MoTa3, film, in (100) orientation,, thickness ≈ 9 Å, indexed as {110} in the underlying cubic cell, V substituted for the outermost Mo by HSE06 => calculated Eg 0.0 eV
GaSn15Si12Ge20 [P1] by HSE06 => near-Fermi-level density of states (DOS, window half-width ≈ 0.4 eV) 0.083 states/eV per atom
PtCuAl2 [Fm-3m], neutral Pt-on-Cu antisite, 32-atom cell, from the pure elements by TM => E_form -1.1 eV
AlCrF6 [P-31c], Hg_Al center, on 1 of 6 sublattice sites by HSE06 => calculated largest gap near EF 4.622 eV, calculated energy separation between the highest filled and lowest empty states 0.288 eV, net spin magnetic moment per cell 17 Bohr magnetons, max. atomic spin moment ms 2.786 Bohr magnetons